DFT results

Q: What does r²SCAN+U+rVV10 give for cesium hexachlorotitanate(III) (Cs3TiCl6) (space group C2/c)?
A: The other spins edge below the valence band top is 1.76 eV and the other spins edge above the conduction band bottom is 0.61 eV.

Task: estimate the r²SCAN+rVV10 shifted to the HSE06 gap result for CsMg4BiSb2 (space group P4/mmm).
Answer: refractive index at long wavelengths 2.94, electronic permittivity 8.64, refractive index at 589 nm 3.57, birefringence at long wavelengths 0.010, birefringence at 589 nm 0.009 and onset of direct absorption at 1 per μm 2.08 eV

Task: estimate the r²SCAN result for CaYIn2 (space group P4/mmm).
Answer: mean Bader basin volume (Ca) 15.0 Å³, mean Bader basin volume (Y) 18.9 Å³ and mean Bader basin volume (In) 37.5 Å³

Task: estimate the r²SCAN+rVV10 result for bismuth monosulfide (BiS) (space group Pnma).
Answer: electrons per atom (filled shells, Bi 6s) 1.9, band centre from the valence band top (filled shells, Bi 6s) -10.72 eV, electrons per atom (filled shells, Bi 6p) 2.5, electrons per atom (filled shells, S 3p) 4.7 and band centre from the valence band top (filled shells, S 3p) -3.09 eV